Computed values

Within r2SCAN+rVV10, a surface O atom (bonded to 2 Ti, and to Al of the adsorbate; level with the adsorbate-free surface's top heavy atom) beside intact adsorbed AlMe2(OiPr) on clean anatase TiO2(101) (coverage 0.86 per nm²) is found to have a minimum O–Ti bond length of 1.92 angstrom, a maximum bond distance r_max(O–Ti) of 1.97 angstrom and a r(O_surf–Al_ads) of 1.86 angstrom.